Calculated properties

formula	symmetry	case	theory	remark	result
SiI₂ adsorbed on the Si-terminated HfSi(210) surface (b < c < a)	-	-	optB88-vdW//rev-vdW-DF2	the same calculation in rev-vdW-DF2 missed its lab check	surface binding energy of the adsorbate, E_b (negative if bound) -3.18 eV; E_form (ref. HI(g), SiH₄(g), H₂(g)) -3.30 eV
pristine hexagonal La₂O₃(0001)	-	Mo atom (in F5Mo; bonded to 5 F, and to O of the surface) of reacted MoF6 (split into F5MoO (with O from the slab, on La) and F (on La)), coverage 0.83 per nm²	HSE06 ΔSCF on r2SCAN+rVV10 geometries	its lab check passed, but had no case like this; its calibration, in a metal, may not carry over; other products may be lower; a little less sure, as it converged slowly; functionals disagree widely; less sure for a transition metal in a compound	Mo 3d5/2 binding energy (referenced to the vacuum level of the adsorbate-free surface, calibrated to one measured line) 238.99 eV
BiSbTe₃	P2/m, no. 10	W on the Bi site (W_Bi), an ordered alloy	r2SCAN+rVV10	the spin is unsure	number of unpaired electrons (q = +3) 0.0; number of unpaired electrons (q = 0) 3; W site-projected magnetic moment inside the PAW augmentation sphere, defect charge 0 2.25 μ_B
otherwise H-passivated Ge(001)-2×1 surface	-	reaction F* + H* → HF(g) (recombinative desorption) at facing atoms of two dimer rows (Ge-F and Ge-H), 2.56 nm² cell	r2SCAN+rVV10	this method missed its lab check on barriers; a state with two lone dangling bonds may have a lower, spin-polarized form	activation energy barrier (E_a) 2.20 eV; E_b,rev referenced to the adsorbed products 0.38 eV; energetic span of the reaction path, desorption included (largest rise from any state to a later one) 2.20 eV
CuAl2	I4/mcm	W-O pair (W on Al's site and interstitial O), θ phase structure, 96-site supercell, 3.59 Å apart, sharing 1 host neighbour, O beside 4 Al	r²SCAN	leaves out electrons at density maxima between the atoms	QTAIM atomic charge q(W) -1.07 e; QTAIM atomic charge q(O) -1.82 e
NbSi2	P6222	Au migration by the vacancy mechanism, on Si's site, paired with a vacancy of Si	r²SCAN	not checked against measurements	vacancy–solute binding energy, positive for attraction 0.27 eV
tetragonal (P42/nmc) HfO2 with Ba on 6.25% of the cation sites and compensating vacancies on 3.12% of the O sites	-	clamped to the polar phase's (001) plane at +2% biaxial strain, in its own lowest orientation, one quasi-random Hf30Ba2O62 cell	r2SCAN+rVV10	this method missed its lab check; the tetragonal cell is distorted, and is tetragonal only on average	total energy difference with respect to the Pca2_1 ferroelectric film 9.8 meV per formula unit
gaseous InMe(Me-amd)	-	name: (N,N'-dimethylacetamidinato)(methyl)indium	G0W0@ωB97X-D3(BJ)//ωB97X-D3(BJ)	not checked against measurements	BE of occupied level 7 (levels counted from the highest, degeneracies grouped) 11.7 eV; BE of occupied level 8 (levels counted from the highest, degeneracies grouped) 12.2 eV; BE of occupied level 9 (levels counted from the highest, degeneracies grouped) 13.4 eV; BE of occupied level 10 (levels counted from the highest, degeneracies grouped) 13.6 eV; BE of occupied level 11 (levels counted from the highest, degeneracies grouped) 14.0 eV; BE of occupied level 12 (levels counted from the highest, degeneracies grouped) 14.4 eV
amorphous In-Ga oxide (In:Ga = 3:1)	-	In atom (bonded to 5 O; to 6 O without the defect; 2.38 Å from the defect) at an O vacancy holding two H (charge +2; as one H on metal and a hydroxyl; the missing O was bonded to 3 In and 1 Ga; nearest metals Ga at 2.0 Å, In at 2.1 Å, In at 2.2 Å, In at 2.4 Å and In at 3.6 Å)	r²SCAN	such values missed their lab check, which had only other elements; a learned potential made the glass	¹¹⁵In quadrupolar coupling constant C_Q -102 MHz; electric field gradient asymmetry parameter 0.82
Ag	Fm3̄m, no. 225	vacancy-mediated migration of Ru, on Ag's site, paired with a vacancy of Ag	RPBE on r2SCAN geometries	not checked against measurements	3D migration barrier 1.10 eV; energy of the highest solute–vacancy exchange transition state above the lowest-energy solute–vacancy pair 1.10 eV; vacancy–solute binding energy, positive for attraction 0.01 eV
Si₃H₈(a) → SiH₃SiH₂SiH₂(a) + H(a) on Si-terminated NiSi₂(111) predosed to a coverage of 15.6 Ni atoms/nm²	-	1.15 nm² cell	optB88-vdW//rev-vdW-DF2	the same calculation in rev-vdW-DF2 missed its lab check on clean surfaces' barriers; an adsorbate has partly split; an adsorbed state may be short-lived	transition-state energy relative to the separately adsorbed products 0.69 eV
bare beta-Ga₂O₃ (010)	-	band of the rock of CH3 bonded to Si (the highest in wavenumber of 3 such; 3 modes per cell) at the reacting site after the step SiMe3(NMe2) → SiMe3* + NMe2*, 1.4 nm² cell	r2SCAN+rVV10	not checked against measurements; the product may have lower forms	IR band intensity per simulation cell (electric field along the surface normal) 78 km/mol
aqueous cleavage of the Si-H bond of SiH₃-H by OH⁻ with N(CH₃)₄⁺	-	3 further explicit waters, etchant at 1 mol/L, its parts already together, associative path	ωB97M-V/SMD//B3LYP-D4	this method missed its lab check	ΔE_elec of the reactant complex vs. separated reactants -13.6 kJ/mol; ΔE_elec of TS1 (Si-O formation) vs. separated reactants -4.7 kJ/mol; electronic energy of the first intermediate (adduct) relative to the separated reactants -24.2 kJ/mol; E_el(INT2, bond cleaved, new group on the center) − E_el(separated reactants) -4.1 kJ/mol; electronic energy change from the separated reactants to transition state 3 (hydrogen transfer) -0.5 kJ/mol; E_elec(PC) rel. to isolated reactants -95.0 kJ/mol
amorphous In-Zn-O with In:Zn = 1:5	-	O atom (bonded to 2 In and 2 Zn; 2.45 Å from the defect) at an O vacancy (charge +2; the missing O was bonded to 1 In and 3 Zn; nearest metals Zn at 2.2 Å, In at 2.3 Å, Zn at 2.3 Å, Zn at 2.5 Å and Zn at 3.3 Å)	HSE06 on r2SCAN geometries	such values missed their lab check; a learned potential made the glass	¹⁷O C_Q 2.81 MHz
Ga vacancy near the interface of a SiO₂ layer on a GaN(11̄00) substrate	-	4.3 Å into the GaN from interface 2, at a site bonded to 4 N	HSE	one site in one model; a metastable level; the defect moves or rebonds away from this site; not converged with the cell's size; this method missed its lab check	position of the vertical +2 → +1 level above the top of the valence band of GaN 1.90 eV; lattice relaxation energy following the vertical +2 → +1 transition 1.01 eV; position of the vertical +1 → +2 level above the top of the valence band of GaN 0.03 eV; lattice relaxation energy following the vertical +1 → +2 transition 0.86 eV; configuration coordinate displacement ΔQ for the +2/+1 transition 4.4 amu^½ Å
wurtzite ZnO	-	N–N complex (N_O–N_O), charge -1, Cs symmetry, local vibrational mode: the 2nd highest of 3, shared by the defect's N and N	RPBE at r2SCAN's lattice	its lab check passed, but had no case like this; may lie within the host's longitudinal optical band	wave number within the harmonic approximation 605 1/cm
ZrO₂ (Pca2₁) doped with Sn at 6.25% of the cation sublattice	-	(001) film at 0% biaxial strain, one quasi-random Zr30Sn2O64 cell, uniform polarization reversal with oxygen crossing the cation planes, through Pbcm	r2SCAN+rVV10	-	average volume per cation in the transition-state structure 33.06 Å^3; computed energy band gap (at the transition state) 4.34 eV
amorphous InGaZnO_x (In/Ga/Zn molar ratio 1/4/1)	-	O atom (bonded to 1 In and 2 Ga; 2.70 Å from the defect) at an O vacancy holding one H (charge +1; as H on metal; the missing O was bonded to 3 Ga and 1 Zn; nearest metals Ga at 1.8 Å, Ga at 2.0 Å, Ga at 2.4 Å, Zn at 2.6 Å and Ga at 3.6 Å)	r²SCAN	not checked against measurements; a learned potential made the glass; without the cell's charged background, about 0.2 eV higher per unit of positive charge; with the core hole its sign may differ	ΔE_B(O 1s, initial state) with respect to the pristine-film O average 0.10 eV; initial-state contribution to the O 1s binding energy shift, referenced to the same atom with no defect present 0.21 eV
rutile SnO2	P42/mnm	N on O's site, net spin 0 μB at charge +5 and 1 μB at charge +4	HSE	it has rearranged away from the named sites; the same atoms are lower as another defect; an unsure charge correction; such values missed their lab check	lattice relaxation energy in charge state +5, starting from the relaxed structure of charge state +4 1.54 eV; HR factor, q = +5, starting at the q = +4 geometry 53; accepting-mode phonon energy ħΩ for charge state +5, along the +5/+4 configuration coordinate 26 meV; lattice relaxation energy in charge state +4, starting from the relaxed structure of charge state +5 1.62 eV; HR factor, q = +4, starting at the q = +5 geometry 52; accepting-mode phonon energy ħΩ for charge state +4, along the +5/+4 configuration coordinate 28 meV
V_Ga near the SiO₂/Al₀.₂₅Ga₀.₇₅N interface on the polar faces of Al₀.₂₅Ga₀.₇₅N	-	3.9 Å into the Al0.25Ga0.75N from interface 2, the N face, (000-1), of Al0.25Ga0.75N against SiO2, at a site bonded to 4 N, Fermi level at the VBM of Al0.25Ga0.75N, against α-Ga	r²SCAN	one site in one model; the defect moves or rebonds away from this site; not converged with the cell's size; not checked against measurements	formation energy of the +3 charge state 5.63 eV
surface reaction CH₃CH₂OH_ads → CH₃CH₂O_ads + H_ads on Ru(0001) with 2.9 × 10¹⁴ cm⁻² of preadsorbed PF₃	-	1.02 nm² cell	harmonic transition-state theory on r2SCAN+rVV10//rev-vdW-DF2	the same calculation in rev-vdW-DF2 missed its lab check on clean surfaces' barriers	log10 k_f(200 °C) in s⁻¹ 5.8; log10 k_f(300 °C) in s⁻¹ 7.1; log10 k_f(400 °C) in s⁻¹ 8.1; base-10 logarithm of the per-site reverse rate constant in s⁻¹ at 300 °C and unit coverages 1.1
w-AlN	-	Cl on the N site (Cl_N), net spin 0 μB at charge +2 and 1 μB at charge +1	HISS	such values missed their lab check	Franck-Condon photoionization energy for electron release from charge +1 2.86 eV; vertical emission energy for radiative capture of a hole by the defect in charge state +1 3.76 eV
H-decorated V_As near the interface between Al₂O₃ and cation-terminated In₀.₅Ga₀.₅As(001)	-	4.9 Å into the In0.5Ga0.5As from interface 1, the upper cation-terminated (001) face of In0.5Ga0.5As against Al2O3	r²SCAN	one site in one model; includes a wider rearrangement of the stack; not checked against measurements	H binding energy (positive if bound) relative to interstitial H 7.3 Å into In₀.₅Ga₀.₅As, Fermi level at the In₀.₅Ga₀.₅As VBM 0.93 eV; hydrogen binding energy (> 0 if bound) relative to the interstitial 7.3 Å within In₀.₅Ga₀.₅As, E_F at mid-gap of In₀.₅Ga₀.₅As 1.08 eV; ΔE_b (positive if bound) with respect to H_i 7.3 Å deep in the In₀.₅Ga₀.₅As, E_F = E_CBM(In₀.₅Ga₀.₅As) 1.27 eV
reduced-density amorphous InGaZnO₄ (ρ = 4.75 g cm⁻³)	-	O atom (of those within 4 Å) whose 1s level changes most at an O vacancy (charge +2)	HSE06 on r2SCAN geometries	such values missed their lab check; a learned potential made the glass; some sites aren't minima in HSE06; some sites include a lasting rearrangement of the glass	absolute value of C_Q(¹⁷O), averaged over the 6 sites with 1 In + 2 Ga coordination 5.27 MHz
amorphous InGaZnO_x (In/Ga/Zn molar ratio 3/2/1)	-	Ga atom (bonded to 4 O at 1.84 to 1.91 Å), defect-free, quenched sample 5	r2SCAN with semicore states	such values missed their lab check; a learned potential made the glass	quadrupole interaction constant C_Q of the ⁷¹Ga nucleus 16.6 MHz
scission by aqueous HF₂⁻ of the Hf–N bond in a Hf(OH)₃-NHHf(OH)₃ cluster modeling the oxidized surface of hafnium nitride	-	3 further explicit waters, etchant at 1 mol/L, a path on which the metal first binds the new group	ωB97M-V/SMD//B3LYP-D4	this method missed its lab check; no saddle was found, so a constrained structure stands in for it; includes the metal's uptake of water; the metal may hold too few waters; forms with a further bridge, which can be much lower, were left out	free energy at 25 °C of the third activated complex (cleavage of the Hf-N bond) with the separated reactants taken as zero -182.9 kJ/mol
alpha-GaN	-	vacancy–F complex (V_Ga–Fᵢ), net spin 2 μB at charge 0 and 1 μB at charge -1	r2SCAN + one-dimensional multiphonon theory with HSE06 coupling	the same atoms are lower as another defect; the spin is unsure; from an extrapolated curve; other routes probably dominate; such values missed their lab check badly, and real capture can be far faster	direct multiphonon hole capture cross-section at room temperature, charge state -1 8.2e-18 cm²
SiC	P63mc	cleavage on the (11-20) plane, 4H polytype, cut between atomic planes 1.54 Å apart, with Si and C outermost on both sides	r²SCAN	-	number of broken bonds per unit area 14.9 per nm²; longitudinal modulus along the plane normal 528 GPa
gaseous IrO(C2H4)(acac)	-	acac: acetylacetonate	PW6B95-D3(BJ)//ωB97X-D3(BJ)	the singlet is spin-contaminated, so the true gap may be twice this; strong spin-orbit coupling is left out	relative energy of the singlet (triplet taken as zero) 30.8 kJ/mol
reaction Al(N(CH3)2)(acac)* → Al(N(CH3)2)* + acac* on Al-terminated NiAl(100)	-	acac: acetylacetonate	optB88-vdW//rev-vdW-DF2	this method puts whole depositions too far uphill	ΔE_r (each adsorbed species calculated separately) 0.08 eV
cyclo[C(CH3)(SiH2)CHCHCHCH] adsorbed on Si-terminated ZrSi2(021) (axes c < a < b)	-	-	optB88-vdW//rev-vdW-DF2	the same calculation in rev-vdW-DF2 missed its lab check	E_form (ref. CH₄(g), SiH₄(g), H₂(g)) 5.03 eV
Cl/Si₀.₅Ge₀.₅(100)-(2×1) with two Cl per dimer, one on each atom	-	Si atom (in SiH3; bonded to 3 H, and to Cl of the surface) of reacted Si2H6 (split into ClH3Si (with Cl from the slab, with no bond to the surface) and SiH3 (on Ge)), coverage 0.82 per nm²	r2SCAN ΔSCF on r2SCAN+rVV10 geometries	its lab check passed, but had no case like this; one random arrangement of the alloy; other products may be lower	Si 2p3/2 binding energy (referenced to the vacuum level of the adsorbate-free surface, calibrated to one measured line) 106.87 eV; silicon 2p3/2 core-electron binding energy shift (ΔCEBE) from the same level in the substrate 1.56 eV; initial-state contribution to the Si 2p3/2 core-level shift relative to the substrate peak -0.64 eV; final-state contribution to the Si 2p3/2 core-level shift relative to the substrate peak 2.20 eV